Simulation summary

Compound, Theory, Remark, Result
hexagonal CdSe(10-10) covered by cubic ZrO2(111), r2SCAN+rVV10, -, work of separation 0.483 J/m²; shortest distance across 2.26 Å; interface dipole -0.434 eV
hexagonal MgTe(10-10) covered by hexagonal MgB2(10-11), r2SCAN+rVV10, this method failed a lab check: work of separation, work of separation 0.887 J/m²
orthorhombic W2C(111) covered by cubic Cu(100), r2SCAN+rVV10, -, work of separation 3.84 J/m²; shortest distance across 2.11 Å; contact potential 0.221 eV
I4mm BaSrTi2O6(110) [perovskite (100)] on P-421m BaTe3(001), r2SCAN+rVV10, -, work of separation 0.373 J/m²; shortest distance across 2.72 Å; interface dipole -1.55 eV
"rhombohedral Sr2NI(10-14) covered by trigonal MgBr2(0001), fit 2", r2SCAN+rVV10, -, work of separation 0.200 J/m²; shortest distance across 3.55 Å; interface dipole -0.395 eV
cubic ZrN(100) covered by rhombohedral PdCoO2(01-15), r2SCAN+rVV10, -, work of separation 2.84 J/m²; shortest distance across 2.07 Å; contact potential 3.58 eV
"monoclinic Nb2O5(001) covered by orthorhombic AlGaN2(010) [wurtzite (10-10)], fit 2", r2SCAN+rVV10, -, work of separation 0.761 J/m²; shortest distance across 1.86 Å; interface dipole -0.691 eV
tetragonal AgGaS2(101) covered by orthorhombic Sr2Ta2O7(010), r2SCAN+rVV10, -, work of separation 0.485 J/m²; shortest distance across 2.27 Å; interface dipole -0.147 eV
"Fm-3m TaC(100) on P63/mmc Ti3AlC2(0001), fit 2", r2SCAN+rVV10, -, work of separation 3.82 J/m²; shortest distance across 2.26 Å; contact potential -1.14 eV
orthorhombic CsS(101) covered by cubic KF(100), r2SCAN+rVV10, -, work of separation 0.252 J/m²; shortest distance across 2.80 Å; interface dipole 0.653 eV
tetragonal ZnSiAs2(110) covered by cubic Li2S(110), r2SCAN+rVV10, -, work of separation 1.14 J/m²; shortest distance across 2.28 Å; interface dipole -1.80 eV
Fd-3m La2Zr2O7(110) on I4mm BaSrTi2O6(100) [perovskite (110)], r2SCAN+rVV10, -, work of separation 1.05 J/m²; shortest distance across 1.84 Å; interface dipole -0.459 eV
"rhombohedral ZnPtF6(01-12) covered by tetragonal ZnF2(100), fit 2", r2SCAN+rVV10, -, work of separation 0.723 J/m²; shortest distance across 1.92 Å; interface dipole -0.930 eV
"cubic TiCoSb(100) covered by cubic BaZrO3(100), fit 2", r2SCAN+rVV10, -, work of separation 1.81 J/m²; shortest distance across 1.87 Å; interface dipole -0.809 eV
Fm-3m Al(110) on F-43m BeS(110), r2SCAN+rVV10, this method failed a lab check: work of separation, work of separation 0.503 J/m²
cubic GaP(110) covered by tetragonal SnO2(110), r2SCAN+rVV10, -, work of separation 1.44 J/m²; shortest distance across 1.67 Å; interface dipole 1.03 eV